Calculated properties

When O interstitial in 3:1:1 (In:Ga:Zn) amorphous In-Ga-Zn oxide (site where the 0 charge state forms a peroxide anion, one O coordinated to three In at 2.26, 2.29 and 2.31 Å, the other to two In at 2.27 and 2.28 Å) is calculated with DD-PBE0 (remark: a learned potential made the glass; not checked against measurements, and a related check on crystals missed; a single hole may be bound too weakly; one site in one model; includes a lasting rearrangement of the glass), the U_eff is -0.49 eV.

We ran HISS on the indium vacancy near the interface between Al2O3 and As-terminated In0.5Ga0.5As(001) (In0.5Ga0.5As side of interface 2, 2.3 Å in, lower (001) face of In0.5Ga0.5As with As termination against Al2O3, 4 As first neighbours) (remark: one site in one model; the defect moves or rebonds away from this site; includes a wider rearrangement of the stack; the same calculation in HSE06 missed its lab check) and found that its U_eff = E(q+1) + E(q−1) − 2E(q) at q = -1 is -0.66 eV and its U_eff = E(q+1) + E(q−1) − 2E(q) at q = -2 is 1.15 eV.

When Ga vacancy (V_Ga) near the heterojunction of pseudomorphic Al0.5Ga0.5N with GaN(0001) (3.5 Å inside Al0.5Ga0.5N, measured from interface 2 with the N-polar (000-1) face of GaN, bonded to 4 N) is calculated with HISS (remark: one site in one model; the defect moves or rebonds away from this site; the same calculation in HSE06 missed its lab check), the U_eff = E(q+1) + E(q−1) − 2E(q) at q = +3 is 0.88 eV.

When an interstitial O atom close to the interface between SiO2 and 4H-SiC(11-20) (1.4 Å into the 4H-SiC from interface 1, bonded to 2 Si at charge +2, bonded to 3 Si at charge -2) is calculated with TASK (remark: one site in one model; includes a wider rearrangement of the stack; its rebonding leaves an atom further out short of a bond; the defect moves or rebonds away from this site; the same calculation in HSE06 missed its lab check), the U_eff = E(q+1) + E(q−1) − 2E(q) at q = +1 is 0.99 eV and the U_eff = E(q+1) + E(q−1) − 2E(q) at q = 0 is 2.93 eV.

When a gallium vacancy near the interface of SiO2 with the two polar faces of GaN (3.9 Å inside GaN from its N-polar (000-1) interface with SiO2 (interface 2), bonded to 4 N) is calculated with r2SCAN (remark: one site in one model; the defect moves or rebonds away from this site; not converged with the cell's size; an unsure charge correction; the same calculation in HSE06 missed its lab check), the U_eff = E(q+1) + E(q−1) − 2E(q) at q = +3 is 0.98 eV and the U_eff = E(q+1) + E(q−1) − 2E(q) at q = +2 is -0.07 eV.

When an interstitial O2 molecule in amorphous Ga-Zn oxide (Ga:Zn = 2:1) (mean over sites beside voids) is calculated with DD-PBE0 (remark: a learned potential made the glass; not checked against measurements, and a related check on crystals missed), the U_eff is 0.14 eV.

We ran r2SCAN on a vacant Si site near the interface between a SiO2 overlayer and Si0.75Ge0.25(110) constrained to the in-plane lattice of Si (distance into Si0.75Ge0.25 from interface 2: 6.5 Å, first coordination shell of 2 Ge and 2 Si) (remark: one site in one model; the same calculation in HSE06 missed its lab check) and found that its U_eff = E(q+1) + E(q−1) − 2E(q) at q = +1 is 0.13 eV and its U_eff = E(q+1) + E(q−1) − 2E(q) at q = 0 is 0.68 eV.

When O interstitial near the amorphous La2O3/amorphous SiO2 interface (5.3 Å deep in the a-La2O3 layer measured from interface 1, with bonds to 3 La and 1 O when charged +2, and to 4 La when charged -2) is calculated with HISS (remark: one site in one model; the same calculation in HSE06 missed its lab check), the U_eff = E(q+1) + E(q−1) − 2E(q) at q = +1 is -1.32 eV.

We ran HISS on interstitial H near the interface of amorphous Al2O3 on monolayer MoS2 (2.4 Å into the amorphous Al2O3 from interface 1, bonded to 1 O at charge +1, bonded to 1 H at charge -1) (remark: one site in one model; the defect moves or rebonds away from this site; its depth differs with its charge; the same calculation in HSE06 missed its lab check) and found that its U_eff = E(q+1) + E(q−1) − 2E(q) at q = 0 is -3.29 eV.

When nitrogen incorporated in place of oxygen in an amorphous Ga-Zn-O network (Ga-to-Zn ratio of 5 to 1) (at an O site with original Ga–O bond lengths of 1.84, 1.88 and 1.90 Å) is calculated with r2SCAN (remark: a learned potential made the glass; not checked against measurements, and a related check on crystals missed; a single hole may be bound too weakly; one site in one model), the U_eff is 0.74 eV.

When a near-interfacial V_O center in the SiO2 (amorphous)/β-Ga2O3(-201) stack (0.9 Å into β-Ga2O3 from interface 2, site bonded to 3 Ga) is calculated with r2SCAN (remark: one site in one model; not converged with the cell's size; the same calculation in HSE06 missed its lab check), the U_eff = E(q+1) + E(q−1) − 2E(q) at q = +1 is -0.82 eV.

When O interstitial near the amorphous HfO2/amorphous InGaZnO4 interface (site 0.7 Å deep on the a-InGaZnO4 side of interface 2, coordination 1 Hf + 1 In + 1 O for q = +1, 2 Hf + 1 In for q = -2) is calculated with HSE06 (remark: one site in one model; the defect moves or rebonds away from this site; this method missed its lab check), the U_eff = E(q+1) + E(q−1) − 2E(q) at q = -1 is -0.77 eV.

When extra C atom at an interstitial site near the SiO2/Si3N4 interface (1.3 Å into the amorphous SiO2 from interface 2, bonded to 1 N + 1 O + 1 Si at charge +2, bonded to 1 O + 2 Si at charge -2) is calculated with TASK (remark: one site in one model; the defect moves or rebonds away from this site; the same calculation in HSE06 missed its lab check), the U_eff = E(q+1) + E(q−1) − 2E(q) at q = -1 is 1.32 eV.

When N substituting for O near the a-Al2O3/a-In3GaZn2O8 interface (a-Al2O3 side, 0.2 Å from interface 1, site with 3 Al nearest neighbors) is calculated with HSE06 (remark: one site in one model; this method missed its lab check), the U_eff = E(q+1) + E(q−1) − 2E(q) at q = 0 is -0.28 eV.

We ran r2SCAN on an Al vacancy near the interface of pseudomorphic Al0.25Ga0.75N on GaN(0001) (3.5 Å into the Al0.25Ga0.75N from interface 2, the N face, (000-1), of GaN against Al0.25Ga0.75N, at a site bonded to 4 N) (remark: one site in one model; the defect moves or rebonds away from this site; a broken-symmetry spin state; the same calculation in HSE06 missed its lab check) and found that its U_eff = E(q+1) + E(q−1) − 2E(q) at q = +2 is -0.35 eV and its U_eff = E(q+1) + E(q−1) − 2E(q) at q = +1 is 0.03 eV.

We ran HSE06 (relaxed in HSE06) on nitrogen incorporated in place of oxygen in an amorphous In-Zn-O network (In-to-Zn ratio of 5 to 1) (at an O site with original In–O bond lengths of 2.05, 2.09 and 2.09 Å) (remark: a learned potential made the glass; not checked against measurements, and a related check on crystals missed; one site in one model; may include the glass's own relaxation; includes a lasting rearrangement of the glass) and found that its U_eff is -0.81 eV.

When a gallium vacancy near the interface of SiO2 with the two polar faces of Al0.25Ga0.75N (3.9 Å inside Al0.25Ga0.75N from its N-polar (000-1) interface with SiO2 (interface 2), bonded to 4 N) is calculated with TASK (remark: one site in one model; the defect moves or rebonds away from this site; a broken-symmetry spin state; the same calculation in HSE06 missed its lab check), the U_eff = E(q+1) + E(q−1) − 2E(q) at q = +1 is -0.66 eV.

When Si substituting for Ga near the a-Al2O3/a-InGaZnO4 interface (a-InGaZnO4 side, 0.3 Å from interface 2, site with 5 O nearest neighbors) is calculated with r2SCAN (remark: one site in one model; involves a charge at which the stack's own anions bond to each other; not converged with the cell's size; an unsure charge correction; the same calculation in HSE06 missed its lab check), the U_eff = E(q+1) + E(q−1) − 2E(q) at q = +2 is -0.17 eV.

We ran r2SCAN on an interstitial C atom close to the interface between Al2O3 and 4H-SiC(0001) (0.5 Å from interface 2 on the amorphous Al2O3 side, C face (000-1) of 4H-SiC, q = +2: 1 C + 3 Si bonds, q = -4: 2 Al + 1 C + 1 Si bonds) (remark: one site in one model; includes a wider rearrangement of the stack; involves a charge that breaks a bond of the interface's own; not converged with the cell's size; its depth differs with its charge; the same calculation in HSE06 missed its lab check) and found that its U_eff = E(q+1) + E(q−1) − 2E(q) at q = 0 is 1.23 eV.

We ran HISS on N on O's site near the interface of amorphous HfO2 on amorphous InGa3Zn2O8 (1.9 Å into the amorphous HfO2 from interface 1, at a site bonded to 3 Hf + 1 Zn) (remark: one site in one model; includes a wider rearrangement of the stack; not converged with the cell's size; the same calculation in HSE06 missed its lab check) and found that its U_eff = E(q+1) + E(q−1) − 2E(q) at q = +4 is 1.34 eV, its U_eff = E(q+1) + E(q−1) − 2E(q) at q = +3 is 0.19 eV and its U_eff = E(q+1) + E(q−1) − 2E(q) at q = +2 is -1.14 eV.

We ran TASK on H interstitial near the m-ZrO2(001)/a-SiO2 interface (0.4 Å deep in the amorphous SiO2 measured from interface #1, number of bonds: 1 to O for charge +1 e, 2 to Zr for charge -1 e) (remark: one site in one model; the H stays a proton, with its electrons on the stack's own atoms; its depth differs with its charge; the same calculation in HSE06 missed its lab check) and found that its U_eff = E(q+1) + E(q−1) − 2E(q) at q = 0 is -1.98 eV.

When V_As near the interface of coherently strained In0.5Al0.5As on In0.5Ga0.5As(001) (distance into In0.5Ga0.5As from interface 1: 3.7 Å, first coordination shell of 2 Ga and 2 In) is calculated with HSE06 (remark: one site in one model; this method missed its lab check), the U_eff = E(q+1) + E(q−1) − 2E(q) at q = +2 is -0.58 eV and the U_eff = E(q+1) + E(q−1) − 2E(q) at q = +1 is 1.36 eV.

We ran HSE06 on a near-interface Ge vacancy, HfO2/SiO2 on (001) Si0.75Ge0.25 strained to the Si lattice (IF 4, lower (001) Si0.75Ge0.25 face against SiO2, depth 3.1 Å in Si0.75Ge0.25, NN: 2 Ge, 2 Si) (remark: one site in one model; not converged with the cell's size; this method missed its lab check) and found that its U_eff = E(q+1) + E(q−1) − 2E(q) at q = +1 is 0.23 eV, its U_eff = E(q+1) + E(q−1) − 2E(q) at q = 0 is 0.34 eV and its U_eff = E(q+1) + E(q−1) − 2E(q) at q = -1 is 0.29 eV.

We ran TASK on interstitial O near the interface of HfO2 on GaN(0001) (4.4 Å into the amorphous HfO2 from interface 2, the N face, (000-1), of GaN against HfO2, bonded to 3 Hf + 1 O at charge 0, bonded to 4 Hf at charge -2) (remark: one site in one model; includes a wider rearrangement of the stack; not converged with the cell's size; the same calculation in HSE06 missed its lab check) and found that its U_eff = E(q+1) + E(q−1) − 2E(q) at q = -1 is -1.08 eV.